{"formula": "a-InGaZnO (In:Ga:Zn = 2:1:1)", "case": "O atom (bonded to 2 In, 1 Ga and 1 Zn; 3.33 Å from the defect) at an O vacancy with one H 3.4 Å away (charge -1; as H on metal; the missing O was bonded to 3 In and 1 Zn; the metals nearest to the vacant site are Ga at 1.6 Å, In at 1.7 Å, In at 2.4 Å, Zn at 3.0 Å and In at 3.6 Å)", "xc": "LAK on r2SCAN geometries", "remark": "such values missed their lab check; a learned potential made the glass; metals trap two of the electrons, and in HSE06 such forms are almost never as stable as charge +1", "quadrupole coupling C_Q of ¹⁷O [MHz]": 1.31}